Task: estimate the PBEsol result for ZrPd₂Au (I4/mmm) (at 5 gigapascals).
Answer: lowest q = 0 optical phonon frequency ν_opt (minus sign if imaginary) 131.8 cm^-1

Task: estimate the LDA result for CdZn₃S₂Se₂ (Amm2).
Answer: E_f -0.71 eV per atom